Calculated properties

When CoPt3O6 (Cmmm) (at 4 GPa) is calculated with hybrid DFT (HSE06) (remark: not the ground state), the calculated energy gap is 1.31 eV. When NaLiCdO2 (P3m1) (+1.5% biaxial strain in the (11-20) plane) is calculated with r2SCAN+D4, the wavenumber of the lowest-lying optical phonon at the Brillouin zone centre (negative if imaginary) is 118.1 cm-1, the average high-frequency dielectric constant is 3.880 and the orientationally averaged refractive index in the long-wavelength limit is 1.970. We ran vdW-DF-cx on Co2ZnGe2 (P-3m1) and found that its density of states within about 0.2 eV of the Fermi energy is 0.675 states/eV per atom. When ordered W0.5Mo0.5 (Cmmm) is calculated with LDA (VWN), the density of states within about 0.2 eV of the Fermi energy is 0.563 states/eV per atom and the ⟨vF⟩ is 7.617 10⁵ m/s. When Sc2AgSi2 (P4/mbm) is calculated with DFT-PBEsol, the mean atomic volume is 17.3 Å^3/atom. We ran DFT (r2SCAN) on HfMoNb2Ge2 (I4mm) and found that its enthalpy of formation is -0.37 eV/atom. When CaIn2TiO6 (R3) is calculated with r2SCAN+D3(BJ), the average electron effective mass is 0.46 mₑ. When Ba2CoSn (R3m) is calculated with BEEF-vdW, the enthalpy of formation is -0.15 eV/atom.